First-principles data

1. clean (100)-oriented TiN surface, reaction CoCp2 → C10H9Co* + H* (by C-H scission, with the H going to the surface's N; CoCp2 = bis(cyclopentadienyl)cobalt), 1.16 nm² supercell: r2SCAN+rVV10 Bader charge of the reacting Ti atom at the transition state 1.89 e, Bader charge of the reacting N atom at the transition state -1.74 e, Bader charge of the reacting C atom at the transition state -0.43 e, Bader charge of the reacting H atom at the transition state 0.35 e